DFT results

MgPb2S2Se (space group P-3m1)
functional: PBEsol
energy of formation: -0.80 eV per atom

RbI3 (space group Pnma)
functional: r2SCAN
energy of formation: -1.09 eV per atom
lab value: formation enthalpy -345 kJ/mol (orthorhombic)

orthorhombic tantalum niobium phosphide (Ta3NbP4) (space group Imm2, no. 44)
functional: OFR2
remark: doubtful: it includes the strain energy of another functional's geometry
energy of formation: -0.98 eV per atom

orthorhombic NiPt2AgCu4 intermetallic (space group Pmm2, no. 25)
functional: r2SCAN
energy of formation: -0.03 eV per atom

rhombohedral barium strontium niobium oxide (BaSr2Nb2O8) (space group R3m, no. 160)
functional: MS2
remark: doubtful: it includes the strain energy of another functional's geometry
energy of formation: -2.92 eV per atom

tetragonal CaZn4Al2 intermetallic (space group I4/mmm, no. 139)
functional: r2SCAN
energy of formation: -0.15 eV per atom

tetragonal Ta5Mn4Fe intermetallic (space group P4/mmm, no. 123)
functional: r2SCAN
energy of formation: -0.12 eV per atom

ZrRhAs (space group Pnma)
functional: r2SCAN
energy of formation: -1.17 eV per atom

trigonal GaBAs2 (space group P3m1, no. 156)
functional: LDA
remark: doubtful: it includes the strain energy of another functional's geometry
energy of formation: 0.07 eV per atom

Fe5Pt2PdNi2 (space group Pmmm)
functional: PET-OMat-S (machine-learned potential)
energy of formation: -0.12 eV per atom

tetragonal Ba4Zn6TlGaSn8 (space group I-42m, no. 121)
functional: PBEsol
energy of formation: -0.43 eV per atom

monoclinic MgAg2SiTe2S2 (space group C2, no. 5)
functional: HSE06
remark: doubtful: it includes the strain energy of another functional's geometry
energy of formation: -0.54 eV per atom

trigonal Pt2NiAgAl6 intermetallic (space group P3m1, no. 156)
functional: SOGGA
remark: doubtful: it includes the strain energy of another functional's geometry
energy of formation: -0.62 eV per atom

tetragonal InGa2Sn intermetallic (space group P4/nmm, no. 129)
functional: LDA
remark: doubtful: it includes the strain energy of another functional's geometry
energy of formation: 0.10 eV per atom

Co3PdZr2Si4 (space group C222)
functional: AM05
remark: doubtful: it includes the strain energy of another functional's geometry
energy of formation: -0.88 eV per atom

trigonal Zr2TiPt9 intermetallic (space group P-3m1, no. 164)
functional: PBEsol
energy of formation: -0.99 eV per atom

NiSe (space group P-3m1)
functional: LDA
remark: doubtful: it includes the strain energy of another functional's geometry
energy of formation: -0.25 eV per atom
lab value: NiSe (phase not stated): formation enthalpy -74.9 kJ/mol (298 K)

La2Mo2C3 (space group C2/m)
functional: BEEF-vdW
remark: doubtful: it includes the strain energy of another functional's geometry
energy of formation: -0.24 eV per atom

monoclinic BaSbSe2F (space group P21/c, no. 14)
functional: rVV10
energy of formation: -1.80 eV per atom

monoclinic barium strontium zinc oxide (Ba2SrZn3O6) (space group C2, no. 5)
functional: PBEsol
energy of formation: -2.11 eV per atom

Cs2H4AsPO8 (space group C2)
functional: TPSS
remark: doubtful: it includes the strain energy of another functional's geometry
energy of formation: -1.57 eV per atom

orthorhombic V3W3Cr2 intermetallic (space group Immm, no. 71)
functional: HSE06
remark: doubtful: it includes the strain energy of another functional's geometry
energy of formation: 0.18 eV per atom

Nb2WSi6 (space group C222)
functional: AM05
remark: doubtful: it includes the strain energy of another functional's geometry
energy of formation: -0.62 eV per atom

YBiO3 (space group R3c)
functional: PBEsol
energy of formation: -2.46 eV per atom